[r²SCAN+rVV10] Br18Cs6Pb5Tl (100) [P-1]: surface energy = 0.25 J m⁻²